Ti2Fe2Ir2SnAl (space group P-4m2) (-3% uniaxial strain along [110]) was studied in WC, where its density of states within about 0.2 eV of the Fermi level equals 0.317 states/eV per atom, its spin polarisation near the Fermi level equals 68.76 % and its largest spin moment on one atom equals 0.592 μB.
Within LDA, PbZn5Te6 (space group P3m1) is found to have a mean electron mass of 0.69 m_e.
TaNb₂Si₂ (space group P4/mbm, tetragonal) was studied in PBEsol, where its volume equals 16 Å³/atom.
Within PBEsol, Y₄Pt₃Ga (space group Pmm2, orthorhombic) (biaxially strained by +1% in the (001) plane) is found to have a volume of 22 Å³/atom.